First-principles data

Sr₃Cu₂Fe₂As₄ in P3̄m1, neutral Sr vacancy (V(Sr)) (next to 6 As, 3 Cu and 3 Fe), 33-atom host supercell, chemical potentials taken from the elemental phases / BEEF-vdW (remark: doubtful: it includes the strain energy of another functional's geometry) / defect formation enthalpy ΔHf 3.0 eV